With transition-state theory on optB88-vdW//r2SCAN+rVV10 (no better than guessing on published processes), we obtain for the initial uptake of HfCl4 after the inhibitor butanethiol (100 Pa; a layer with a one-molecule gap in each cell wherever it stays) on pristine TiC(100) against an amorphous SiO2 surface carrying 4.1 OH groups per nm² (under 10 Pa of precursor) (remark: r2SCAN+rVV10 missed its lab check on sticking probabilities; first steps on ideal surfaces, not a film's selectivity; one patch of a glass that a learned potential made; the slab has a lower form; this approach missed its lab check on selectivity) a log10 of the uptake rate ratio, TiC(100) versus SiO2, 150 °C of 0.0, a log10 of the uptake rate ratio, TiC(100) versus SiO2, 250 °C of 0.0 and a log10 of the uptake rate ratio, TiC(100) versus SiO2, 350 °C of 0.1.

With a collision-limit estimate on ωB97M(2)//PBE0-D3(BJ), we obtain for the gas-phase reaction ScCl2(OMe) → ScCl2 + OMe (remark: not checked against measurements) an upper-bound log10 k(p→∞) at 200 °C, with k in s⁻¹ of -36.7, an upper-bound log10 k(p→∞) at 300 °C, with k in s⁻¹ of -27.2 and an upper-bound log10 k(p→∞) at 400 °C, with k in s⁻¹ of -20.5.

With harmonic transition-state theory on RPBE//rev-vdW-DF2, we obtain for the reaction Al(N(CH3)2)2* + ScBr3* → Al(N(CH3)2)2Br* + ScBr2* on Al/Sc-terminated Al3Sc(111) a log10 of the forward rate constant in site⁻¹ s⁻¹ at 200 °C and unit coverages of 0.8, a log10 of the forward rate constant in site⁻¹ s⁻¹ at 300 °C and unit coverages of 2.7 and a log10 of the forward rate constant in site⁻¹ s⁻¹ at 400 °C and unit coverages of 4.0.

Calculations on the reaction cyclo[CH(SiH2)CHCHCHCH]* → cyclo[CH(SiH)CHCHCHCH]* + H* on Si-terminated TiSi(210) (axes b < c < a) with r2SCAN+rVV10//rev-vdW-DF2 (remark: the same calculation in rev-vdW-DF2 missed its lab check) yield a reaction barrier measured from the adsorbed reactant of 0.37 eV.